DFT results

PuH2Br [R-3m, #166] | r2SCAN+rVV10 | monolayer electron affinity: 4.69 eV | single-layer thickness (outermost atoms, center to center): 7.24 angstrom | single-layer strain on separation from the parent crystal: 0.0 % | center-to-center distance between adjacent layers in the bulk: 10.37 angstrom | min. interlayer contact length: 3.83 angstrom
cadmium monosulfide [P6_3mc, #186], yttrium-on-cadmium substitution (Y_{Cd}), at (0, 0, 0) on Wyckoff site 2a, growth optimized to form this defect | r2SCAN+rVV10 with HSE06 band edges | formation energy E_f of the defect with charge +1 for a Fermi level at the top of the valence band: -0.83 eV | formation energy E_f of the defect with charge 0 for a Fermi level at the top of the valence band: 1.33 eV